Computed values

O2 adsorbed on bare NiAl(110), coverage 1.08 per nm², reacted: split into 2 × O (on Al and Ni), 1 O-O bond opened / vdW-DF2 / shortest bond from adsorbate O to surface Al: 1.81 Å